DFT results

* V8CrMn (space group C2/m): DFT (r2SCAN) mean bond length between the Mn site and its 8 nearest neighbours 2.519 Å